Computed values

crystal, case, method, remark, log10 of the forward rate constant in s⁻¹ at 200 °C, log10 of the forward rate constant in s⁻¹ at 300 °C, log10 of the forward rate constant in s⁻¹ at 400 °C
the reaction AlH3(N(CH3)3)* → AlH3* + N(CH3)3* on Al/Ni-terminated NiAl(110) precovered with 6.4 Cl per nm², 0.94 nm² cell, harmonic transition-state theory on optB88-vdW//rev-vdW-DF2, "the same calculation in rev-vdW-DF2 missed its lab check on clean surfaces' barriers; the layer rearranges into a higher form than its reference, and a lower one may exist; the search may have missed a lower arrangement of the layer; only an estimate, as no saddle converged; may be too fast, as any rise to the separated fragments isn't counted", -1.5, 1.4, 3.4